Computed values

r2SCAN+rVV10 predicts that Sb2Se3(100) covered by Al(110), fit 2 has a shortest nearest-neighbour distance across the interface of 2.39 Å and an interfacial dipole shift of 0.0199 eV.

r2SCAN+rVV10 predicts that GeAsSe(001) covered by HfN(100) has a shortest nearest-neighbour distance across the interface of 2.70 Å and an interfacial dipole shift of -2.44 eV.

r2SCAN+rVV10 predicts that Bi2Te3(0001) covered by Pd2B(101) has a shortest nearest-neighbour distance across the interface of 2.60 Å and an interfacial dipole shift of 0.662 eV.

r2SCAN+rVV10 gives InGaZnO4(11-20) covered by cubic TaN(100) a shortest nearest-neighbour distance across the interface of 2.04 Å and an interfacial dipole shift of -0.820 eV.